Compound  Space group  Case  measured  Method  Remark  Result
TaMoN2  Pmm2  Pmm2-type order, 50% pairs of dissimilar atoms  -  DFT-PBEsol  -  density of states within about 0.4 eV of the Fermi energy 0.385 states/eV per atom; configurational energy relative to the ordered Pmm2 structure containing 17% unlike pairs -10.06 meV per atom
Y2Ni3SnGe4  P-4m2  -  -  MACE-MPA-0 (machine-learned potential)  -  formation energy from the elements -0.55 eV atom⁻¹
CrVMoN3  P3m1  -  -  PBEsol+SOC  doubtful  density of states within about 0.2 eV of the Fermi energy 0.548 states/eV per atom; largest on-site spin moment 1.974 μB; largest absolute orbital contribution to an atom's magnetic moment 0.017 μB
CdHgOTe  P-4  -1.5% biaxial strain parallel to (001)  -  DFT-PBEsol  -  calculated bandgap energy 0.00 eV
Bi2Ge2O7  Fd-3m  -1.2% uniaxial strain parallel to [001]  -  DFT-HSE06  -  calculated bandgap energy 3.84 eV
In3Ag2Co2Sb3  P3m1  -2.4% uniaxial strain parallel to [1-100]  -  DFT-HSE06  -  density of states within about 0.2 eV of the Fermi energy 0.368 states/eV per atom; ΔE vs. the undeformed cell 1.821 meV per atom; uniaxial normal stress (compression negative) -1.285 GPa
Ni2PdIn4  R-3m  -  -  DFT-PBEsol  -  density of states within about 0.2 eV of the Fermi energy 0.529 states/eV per atom; VRH shear modulus G 20.52 GPa; Young's modulus (Voigt–Reuss–Hill average) 57.55 GPa; single-crystal elastic constant C11 110.1 GPa; single-crystal elastic constant C12 91.11 GPa; single-crystal elastic constant C13 90.93 GPa
Ni2PdCuIn2  P-6m2  -  -  DFT (LDA)  -  density of states within about 0.2 eV of the Fermi energy 0.463 states/eV per atom
Na2ScTiO4  P2/m  (001) plane strained biaxially by +2.4%, remaining dimensions unchanged  -  DFT-PBEsol  -  magnetic moment per atom 0.12 Bohr magnetons per atom
θ-aluminium oxide  -  -  -  WC  doubtful: the differences between the cells may be largely numerical noise or rounding  electron effective mass 0.38 m0
Al7Sb5As2  R3m  +2% biaxial strain parallel to (0001)  -  DFT-HSE06  -  calculated bandgap energy 1.02 eV
CrNi6Sb  P4/mmm  -0.8% uniaxial strain parallel to [110]  -  DFT-PBEsol  -  magnetic moment per atom 0.29 Bohr magnetons per atom
P  R-3m  at 2 GPa  P (black phosphorus, Cmce) at ambient pressure: hole mass 0.436 m_e (single crystal, cyclotron mass, field perpendicular to ab plane, 10.4 meV, cyclotron resonance)  DFT (LDA)  doubtful: the gap is so narrow that the bands may be inverted  reciprocal of the direction-averaged inverse hole effective mass 0.630 m0
2H-strontium nickelate  -  +1.5% uniaxial strain parallel to [1-100]  -  HISS  -  calculated minimum direct energy gap 3.907 eV
Na2HfCl4Br2  C2/m  -  -  r2SCAN0  -  calculated minimum direct energy gap 6.190 eV
CoNiGe2  P2_1/m  -  -  DFT-PBEsol  -  formation energy from the elements -0.23 eV atom⁻¹